Computed values

Q: What does r²SCAN+rVV10 give for wurtzite AlN with 16.7% Gd on the cation sublattice (relaxed lattice parameters and positions (zero stress), one Al40Gd8N48 SQS, no configurational averaging) (remark: not checked against measurements)?
A: The a-axis lattice constant is 3.227 Å and the c-axis lattice parameter is 5.106 Å.